With MEAM (force field), we obtain for Al₃Co in Pm3̄m (+3% uniaxial strain along [111], other dimensions held) a strain energy per atom of 7.567 meV/atom and a stress along the uniaxial loading direction (positive for tension) of 5.657 GPa.

Calculations on LiBiTi2O6 in Pmm2 (-1.2% uniaxial strain along [100]) with DFT (PBE) yield a strain energy per atom of 0.551 meV/atom and a stress along the uniaxial loading direction (positive for tension) of -1.123 GPa.

With PET-OMAD-S (machine-learned potential), we obtain for HfZr3WC5 in R3m (+1.5% uniaxial strain along [11-20]) a strain energy per atom of 3.017 meV/atom and a stress along the uniaxial loading direction (positive for tension) of 5.349 GPa.

With PET-OMat-S (machine-learned potential), we obtain for CuCs₃F₅ in P4/mbm (+1.5% uniaxial strain along [110]) a strain energy per atom of 0.416 meV/atom and a stress along the uniaxial loading direction (positive for tension) of 0.373 GPa.

Calculations on WN in P63mc (+4.5% biaxial strain in the (0001) plane) with PET-OMAD-S (machine-learned potential) yield a strain energy per atom of 40.32 meV/atom and a mean in-plane stress σ∥ (positive = tensile) of 11.49 GPa.

With PET-OMat-S (machine-learned potential), we obtain for Nb₃TaAs₂P₂ in Cm (+0.8% uniaxial strain along [100]) a strain energy per atom of 0.633 meV/atom and a stress along the uniaxial loading direction (positive for tension) of 1.494 GPa.

Calculations on W3MoS4Se4 in P3m1 (-2% biaxial strain in the (0001) plane) with PBE+D3(BJ) yield a strain energy per atom of 13.19 meV/atom and a mean in-plane stress σ∥ (positive = tensile) of -5.710 GPa.

Calculations on SnTiBa₂O₆ in Pmm2 (+1.2% biaxial strain in the (100) plane) with DFT (PBE) yield a strain energy per atom of 2.662 meV/atom and a mean in-plane stress σ∥ (positive = tensile) of 2.675 GPa.

With Stillinger-Weber (force field), we obtain for a 2D slab of W₂Se₃Te (-1% biaxial strain in its plane) a strain energy per atom of 2.891 meV/atom and an average in-plane stress σ2D (+ tensile, − compressive) of -1.456 N/m.

With GFN1-xTB (tight binding), we obtain for Sn₂Si in Imma (+0.5% uniaxial strain along [010]) a strain energy per atom of 0.116 meV/atom and a stress along the uniaxial loading direction (positive for tension) of 0.279 GPa.

Calculations on InGa3Se4 in P3m1 (+2% biaxial strain in the (0001) plane, other dimensions held) with PBE+D3(BJ) yield a strain energy per atom of 6.304 meV/atom and a mean in-plane stress σ∥ (positive = tensile) of 1.978 GPa.

With PET-OMat-S (machine-learned potential), we obtain for NbFeLiO₄ in Imma (+2.4% uniaxial strain along [100]) a strain energy per atom of 1.847 meV/atom and a stress along the uniaxial loading direction (positive for tension) of 2.012 GPa.

Calculations on Ti3Nb3Al2C4 in P-3m1 (+2% biaxial strain in the (0001) plane) with MACE-MPA-0 (machine-learned potential) yield a strain energy per atom of 13.22 meV/atom and a mean in-plane stress σ∥ (positive = tensile) of 7.753 GPa.

With DFT-LDA, we obtain for a sheet of In6Se5S (-2.4% biaxial strain in its plane) a strain energy per atom of 9.593 meV/atom and an average in-plane stress σ2D (+ tensile, − compressive) of -1.992 N/m.

Calculations on AlGa₅N₆ in P3m1 (+2.4% biaxial strain in the (0001) plane) with GFN1-xTB (tight binding) yield a strain energy per atom of 9.373 meV/atom and a mean in-plane stress σ∥ (positive = tensile) of 4.639 GPa.

Calculations on In4Al3P3As4 in R3m (+0.5% biaxial strain in the (0001) plane) with PET-OMat-S (machine-learned potential) yield a strain energy per atom of 0.510 meV/atom and a mean in-plane stress σ∥ (positive = tensile) of 0.633 GPa.